DFT results

Q: What does r²SCAN give for TiNb2SbTe6 (Fmm2)?
A: The K0 is 90 GPa.

Task: estimate the r²SCAN result for ZnTc16Zr4Sc3 (#156).
Answer: K0 215 GPa

Q: What does r2SCAN+rVV10 give for Sb2TeSe2 (#164)?
A: The K0 is 33 GPa.

Task: estimate the r²SCAN result for AgY2KO4 (#164).
Answer: K0 98 GPa